r²SCAN+rVV10 predicts that a Hf atom (bonded to 4 I) of gaseous hafnium tetraiodide (HfI4) (free molecule) has an internuclear distance of the hafnium-iodine bond of 2.66 Å.